## Sr2Au4In3Sn intermetallic in P-4m2, no. 115
r2SCAN meta-GGA results
L*: 86
color coordinate a*: -1
colour coordinate b*: 8
C* (CIELAB color): 8